Simulation summary

We ran optB88-vdW//rev-vdW-DF2 on Mo(N(CH3)2)2(NH2) adsorbed on Mo/N-terminated β-Mo2N(001) (remark: the same calculation in rev-vdW-DF2 missed its lab check) and found that its ΔEf [Mo(s), CH4(g), NH3(g), H2(g) reference] is 0.92 eV.

When CH3N(C)CH3 adsorbed on Co(0001) is calculated with RPBE//rev-vdW-DF2 (remark: the same calculation in rev-vdW-DF2 missed its lab check), the formation energy relative to CH4(g), NH3(g) and H2(g) is 3.75 eV.

We ran rev-vdW-DF2 on SiH2I adsorbed on Si-terminated PtSi(011) (axes b < a < c) precovered with 6.3 Cl per nm² (1.58 nm² cell) (remark: this method missed its lab check on clean surfaces) and found that its formation energy relative to SiH4(g), HI(g) and H2(g) is -0.87 eV and its change in E_ads with respect to the pristine surface (positive = less strongly bound) is 0.92 eV.

We ran HISS on interstitial O in amorphous InGaZnO4 of low density (5.24 g/cm³) (at a site where it rests at charge 0 as a peroxide ion, with O bonded to Ga at 1.89 Å, Zn at 2.11 Å, and O bonded to Ga at 1.93 Å, Zn at 2.18 Å, Fermi level at the conduction band minimum, against ½O2) (remark: a learned potential made the glass; not checked against measurements, and a related check on crystals missed; one site in one model) and found that its defect formation energy, q = 0 is 0.59 eV and its defect formation energy, q = -2 is -2.36 eV.

We ran r2SCAN+rVV10//rev-vdW-DF2 on atomic H adsorbed on Ru(0001) precovered with 5.9 C2H5 per nm² (1.02 nm² cell) (remark: the same calculation in rev-vdW-DF2 missed its lab check on clean surfaces) and found that its energy of formation from H2(g) is -0.70 eV and its change in E_ads with respect to the pristine surface (positive = less strongly bound) is 0.03 eV.

We ran optB88-vdW//rev-vdW-DF2 on CH3C(O)CHCC adsorbed on Si-terminated CoSi2(111) (remark: the same calculation in rev-vdW-DF2 missed its lab check; the surface itself rearranges) and found that its formation energy relative to CH4(g), H2O(g) and H2(g) is 5.55 eV.

We ran DFT (r2SCAN) on a substitutional nitrogen impurity (N_O) in an amorphous oxide of In and Zn in the atomic ratio 1:3 (at an O site originally bonded to Zn at 1.92 Å, Zn at 1.96 Å, Zn at 1.99 Å, Zn at 2.02 Å, Fermi level at the conduction band minimum, against ½N2 and ½O2) (remark: a learned potential made the glass; not checked against measurements, and a related check on crystals missed; a single hole may be bound too weakly; one site in one model) and found that its defect formation energy, q = 0 is 4.50 eV.

When Ni/Si-terminated NiSi(111) with adsorbed B2 is calculated with optB88-vdW//rev-vdW-DF2 (remark: the same calculation in rev-vdW-DF2 missed its lab check), the ΔEf [BH3(g)/H2(g) reference] is -0.96 eV.

We ran HSE06 (relaxed in HSE06) on N occupying the oxygen site in amorphous 2:3:1 In-Ga-Zn oxide (at an O site originally bonded to Ga at 1.87 Å, Ga at 2.04 Å, In at 2.26 Å, In at 2.41 Å, Fermi level at the conduction band minimum, against ½N2 and ½O2) (remark: a learned potential made the glass; not checked against measurements, and a related check on crystals missed; one site in one model; may include the glass's own relaxation) and found that its defect formation energy, q = +1 is 6.04 eV, its defect formation energy, q = 0 is 4.76 eV and its defect formation energy, q = -1 is 3.49 eV.

We ran optB88-vdW//rev-vdW-DF2 on the SiHCl2/Mo(111) adsorption system (remark: the same calculation in rev-vdW-DF2 missed its lab check; some starts fell apart, so it may be short-lived) and found that its formation energy relative to HCl(g), SiH4(g) and H2(g) is -3.91 eV.

When CH3CH2CH2C adsorbed on Al-terminated γ-TiAl(110) is calculated with rev-vdW-DF2 (remark: this method missed its lab check), the ΔEf [CH4(g)/H2(g) reference] is 2.58 eV.

We ran r2SCAN+rVV10//rev-vdW-DF2 on the CH3C(O)CO/Cu(111) adsorption system (remark: the same calculation in rev-vdW-DF2 missed its lab check) and found that its formation energy relative to CH4(g), H2O(g) and H2(g) is 4.87 eV.

We ran RPBE//rev-vdW-DF2 on RhF adsorbed on Rh(111) with an Si precoverage of 15.9 nm⁻² (1.01 nm² cell) (remark: the same calculation in rev-vdW-DF2 missed its lab check on clean surfaces) and found that its formation energy, ΔE_form, using solid Rh, HF gas and H2 gas as references is -0.62 eV and its change in E_ads with respect to the pristine surface (positive = less strongly bound) is -1.62 eV.

When interstitial O in amorphous In-Ga-Zn oxide (In:Ga:Zn = 3:1:1) (at a site where it rests at charge 0 as a peroxide ion, with O bonded to Zn at 2.00 Å, In at 2.19 Å, In at 2.21 Å, and O bonded to In at 2.33 Å, In at 2.42 Å, Zn at 2.50 Å, In at 2.55 Å, Fermi level at the conduction band minimum, against ½O2) is calculated with HISS (remark: a learned potential made the glass; not checked against measurements, and a related check on crystals missed; one site in one model), the defect formation energy, q = 0 is 0.96 eV and the defect formation energy, q = -2 is -1.64 eV.

When adsorbed AlH(acac) on the nickel (111) surface (acac: acetylacetonate) is calculated with r2SCAN+rVV10//rev-vdW-DF2 (remark: the same calculation in rev-vdW-DF2 missed its lab check), the ΔEf [Al(s), CH4(g), H2O(g), H2(g) reference] is 2.34 eV.

When Al(N(CH3)2)2Cp adsorbed on Al-terminated Al3Ti(110) is calculated with r2SCAN+rVV10//rev-vdW-DF2 (remark: the same calculation in rev-vdW-DF2 missed its lab check), the energy of formation from gaseous Al(N(CH3)2)2Cp is -2.84 eV and the ΔEf [Al(s), CH4(g), NH3(g), H2(g) reference] is 7.61 eV.

We ran r2SCAN+rVV10//rev-vdW-DF2 on the BBB/Ir(111) adsorption system (remark: the same calculation in rev-vdW-DF2 missed its lab check) and found that its ΔEf [BH3(g)/H2(g) reference] is -4.54 eV.

We ran optB88-vdW//rev-vdW-DF2 on SiBrI2(ads) on TiSi2(021) (C49 structure, Si termination, a < c < b) (remark: the same calculation in rev-vdW-DF2 missed its lab check; the surface itself rearranges; an adsorbate has partly split; some starts fell apart, so it may be short-lived) and found that its formation energy ΔEf with respect to gaseous HBr, SiH4, HI and H2 is -3.50 eV.

When H interstitial near the GeO2–Ge(001) interface (1.7 Å into the amorphous GeO2 from interface 1, bonded to 1 O at charge +1, bonded to 1 H at charge -1, Fermi level at the VBM of Ge, against H2 molecules) is calculated with hybrid DFT (HSE06) (remark: one site in one model; the H stays a proton, with its electrons on the stack's own atoms; not checked against measurements), the formation energy (q = 0) is 0.68 eV.

We ran HISS on indium on the hafnium site near the interface of a-HfO2 on a-InGaZn4O7 (0.7 Å into the amorphous HfO2 from interface 1, at a site bonded to 5 O, Fermi level at the VBM of amorphous InGaZn4O7, against tetragonal In and hcp Hf) (remark: one site in one model; a hybrid's energy for a metal is a doubtful reference; not checked against measurements) and found that its formation energy (q = +1) is 5.30 eV, its formation energy (q = 0) is 7.48 eV and its formation energy (q = -1) is 9.41 eV.

When an N vacancy near the interface of Si3N4 on the polar faces of GaN (5.3 Å into the amorphous Si3N4 from interface 2, the N face, (000-1), of GaN against Si3N4, at a site bonded to 3 Si, Fermi level at the VBM of GaN, against N2 molecules) is calculated with HISS (remark: one site in one model; includes a wider rearrangement of the stack; not checked against measurements), the formation energy (q = +2) is -0.86 eV.

When an O vacancy near the interface of amorphous HfO2 on amorphous Al2O3 (1.7 Å into the amorphous HfO2 from interface 2, at a site bonded to 1 Al + 2 Hf, Fermi level at the VBM of amorphous HfO2, against O2 molecules) is calculated with HISS (remark: one site in one model; includes a wider rearrangement of the stack; not converged with the cell's size; a lower structure may be missing; not checked against measurements), the formation energy (q = +2) is -3.35 eV.

When cyclic CH(SiH)CHCHCHCH adsorbed on Si-terminated Mo3Si(110) is calculated with optB88-vdW//rev-vdW-DF2 (remark: the same calculation in rev-vdW-DF2 missed its lab check; some starts fell apart, so it may be short-lived), the formation energy relative to SiH4(g), CH4(g) and H2(g) is 4.77 eV.

When CNH2 adsorbed on Al-terminated Al3Ta(110) is calculated with rev-vdW-DF2 (remark: this method missed its lab check), the formation energy relative to CH4(g), NH3(g) and H2(g) is 2.03 eV.